Computed values

compound	space group	system	functional	conduction-band effective mass [m₀]
rhombohedral Tl2O	R-3m, no. 166	atomically thin sheet, 4 layers	r2SCAN+rVV10	0.33